Simulation summary

Q: What does r2SCAN meta-GGA give for a Zn atom (neighbours O at 1.91, 1.96 and 2.00 Å; H at 1.70 Å; nearest metal Zn at 2.84 Å; 1.7 Å from the defect) at an O vacancy holding two H (charge +2; as one H on metal and a hydroxyl; the missing O was bonded to 1 In and 3 Zn; nearest metals Zn at 1.9 Å, Zn at 2.2 Å, In at 2.3 Å, Zn at 2.8 Å and Zn at 3.1 Å) in a-InZnO (In:Zn = 1:5) (remark: such values missed their lab check; a learned potential made the glass; the sign means little, as η is near 1)?
A: The quadrupole coupling C_Q of ⁶⁷Zn is 12.2 MHz and the field-gradient asymmetry η is 0.88.

Task: estimate the r²SCAN-D4//ωB97X-D3(BJ) result for gaseous WF2Cl3 (name: trichlorodifluorotungsten) (remark: not checked against measurements).
Answer: vertical ionization energy 8.79 eV, adiabatic ionization energy 8.36 eV, vertical electron affinity 2.37 eV, adiabatic electron affinity 2.75 eV and anion vertical detachment energy 3.11 eV

Q: What does PBEsol on r²SCAN+rVV10 geometries give for a free-standing (111) film of 5 cation layers cut from polar orthorhombic (Pca21) ZrO2 (polar axis c, at +1.5% biaxial strain, with 1 × (OH⁻ added on the positive face and H⁺ added on the negative face) per 47 Å² cell) (remark: not checked against measurements)?
A: The surface energy (mean of both faces, relative to the equally strained crystal and free H2O at 0 K) is 1.0 J/m², the energy relative to the bulk monoclinic (P21/c) phase without strain and free H2O at 0 K is 370.6 meV per cation, the energy of the equally strained crystal that it was cut from relative to the bulk monoclinic (P21/c) phase without strain is 73.2 meV per cation and the energy change from the bare film (per pair of charges put on the faces, taking up H2O, negative if favorable) is -1.780 eV.

Q: What does PBEsol ΔSCF on HSE06 geometries give for an O atom (bonded to 2 Si at 1.60 to 1.63 Å with an angle of 138°; 2.0 Å into the amorphous SiO2 from the interface) in a stack of orthorhombic HfO2(100) on amorphous SiO2 (remark: atoms' shifts narrowly missed their lab check; one small model of the interface; includes this model's interface dipole)?
A: The core-level O 1s binding-energy shift (relative to the mean line inside the orthorhombic HfO2) is 1.02 eV, the initial-state part of the O 1s shift (relative to the mean line inside the orthorhombic HfO2) is -0.37 eV and the final-state (screening) part of the O 1s shift (relative to the mean line inside the orthorhombic HfO2) is 1.39 eV.